Calculated properties

ordered W0.5Mo0.5GeSi (space group Cm), biaxially strained by +1.2% in the (010) plane / PET-OMAD-S (machine-learned potential) / energy relative to the unstrained cell 5.217 meV/atom / mean in-plane stress, positive in tension 4.800 GPa
Cd3Br4Cl2 (space group P-1), biaxially strained by -2.4% in the (100) plane / MACE-MPA-0+D3(BJ) (machine-learned potential) / energy relative to the unstrained cell 6.022 meV/atom / mean in-plane stress, positive in tension -1.520 GPa
HfCo2PdSi4 (space group Pm), biaxially strained by -2.25% in the (010) plane / SevenNet-0 (machine-learned potential) / energy relative to the unstrained cell 5.076 meV/atom / mean in-plane stress, positive in tension -2.407 GPa
Sr2TiSnO6 (space group I4/m), biaxially strained by -4.5% in the (100) plane / DFT (PBEsol) / energy relative to the unstrained cell 60.71 meV/atom / mean in-plane stress, positive in tension -18.28 GPa
W3ZrS4Se4 (space group P-6m2), -1.2% biaxial strain in the (0001) plane / GFN1-xTB (tight binding) (remark: doubtful: it relaxed to a cell whose proportions differ from the given one's by over 8%) / energy relative to the unstrained cell 3.748 meV/atom / mean in-plane stress, positive in tension -2.353 GPa
10H-SiC (space group P3m1), +3.6% biaxial strain in the (0001) plane / MEAM (force field) / energy relative to the unstrained cell 47.87 meV/atom / mean in-plane stress, positive in tension 19.21 GPa
wurtzite aluminium arsenide (space group P63mc), +3.6% biaxial strain in (10-10), no Poisson relaxation / PET-OMat-S (machine-learned potential) / energy relative to the unstrained cell 29.30 meV/atom / mean in-plane stress, positive in tension 5.022 GPa
TiNb3CN3 (space group P4/mmm), biaxially strained by -2% in the (001) plane / r2SCAN meta-GGA (remark: doubtful) / energy relative to the unstrained cell 19.70 meV/atom
CuPt-ordered In0.5Ga0.5Sb (space group R3m), biaxially strained by -1.5% in the (0001) plane / PET-OMat-S (machine-learned potential) / energy relative to the unstrained cell 4.133 meV/atom / mean in-plane stress, positive in tension -1.331 GPa
MnFe2Pd3Ni6 (space group Pm), +1.5% uniaxial strain along [001], other dimensions held / MACE-MPA-0 (machine-learned potential) / energy relative to the unstrained cell 2.408 meV/atom / uniaxial stress, positive in tension 4.023 GPa
HfZrO4 (space group P-4m2), +3% biaxial strain in the (100) plane, other dimensions held / MACE-MPA-0 (machine-learned potential) / energy relative to the unstrained cell 20.73 meV/atom / mean in-plane stress, positive in tension 8.711 GPa
GeSb2SeTe3, two-dimensional crystal, under an in-plane biaxial strain of +2.4% / DFT (PBEsol) / energy relative to the unstrained cell 8.026 meV/atom / mean in-plane stress, positive in tension 2.454 N/m
ordered MoS1.5Se0.5 (space group Pmn21), biaxially strained by +1.5% in the (010) plane / GFN1-xTB (tight binding) (remark: doubtful: it relaxed to a cell whose proportions differ from the given one's by over 8%) / energy relative to the unstrained cell 4.466 meV/atom / mean in-plane stress, positive in tension 2.536 GPa
CSi3 (space group P-4m2), [100], [001] shear strain component = +4.5% / DFT (PBEsol) (remark: doubtful: it includes the strain energy of another functional's geometry) / energy relative to the unstrained cell 10.11 meV/atom
α-gallia (space group R-3c), biaxially strained by +1% in the (0001) plane / DFT (PBEsol) / energy relative to the unstrained cell 2.551 meV/atom / mean in-plane stress, positive in tension 4.470 GPa
ordered Sn0.3Si0.7 (space group R3m), -2.4% biaxial strain in (0001), no Poisson relaxation / r2SCAN meta-GGA / energy relative to the unstrained cell 16.97 meV/atom / mean in-plane stress, positive in tension -4.919 GPa
chalcopyrite copper indium disulfide, biaxially strained by -2% in the (001) plane / DFT (PBE) / energy relative to the unstrained cell 4.116 meV/atom / mean in-plane stress, positive in tension -1.420 GPa
Bi5Sb3 (space group R3m), uniaxial strain ∥ [11-20]: +1.6% / r2SCAN meta-GGA / energy relative to the unstrained cell 1.422 meV/atom / uniaxial stress, positive in tension 0.872 GPa
ordered Ge0.5Si0.5O2 (space group P21/c), ε = +1% along [010], all other strain components zero / PET-OMAD-S (machine-learned potential) / energy relative to the unstrained cell 0.962 meV/atom / uniaxial stress, positive in tension 3.501 GPa
Zr3Fe4Sb2 (space group P-62m), uniaxial strain ∥ [11-20]: +4.5% / DFT (PBEsol) / energy relative to the unstrained cell 14.98 meV/atom / uniaxial stress, positive in tension 6.442 GPa
In2GeSiO7 (space group Cm), biaxially strained by -0.75% in the (100) plane / MACE-MPA-0 (machine-learned potential) / energy relative to the unstrained cell 0.877 meV/atom / mean in-plane stress, positive in tension -1.452 GPa
ordered BaZr0.5Ti0.5O3 (space group Fm-3m), biaxially strained by +3% in the (001) plane / DFT (PBEsol) / energy relative to the unstrained cell 24.90 meV/atom / mean in-plane stress, positive in tension 9.222 GPa
magnesium diiodide, two-dimensional crystal, in-plane uniaxial ε = +1.6%, ⊥ shortest lattice translation / MS2 / energy relative to the unstrained cell 1.132 meV/atom / uniaxial stress, positive in tension 0.464 N/m
ordered AlSe0.5S0.5 (space group P3m1), +4.5% biaxial strain in (0001), no Poisson relaxation / PET-OMAD-S+D3(BJ) (machine-learned potential) / energy relative to the unstrained cell 32.36 meV/atom / mean in-plane stress, positive in tension 4.793 GPa